According to DFT-r2SCAN, BaSrBiSbO6 (P-1) has a formation energy of -2.22 eV/atom.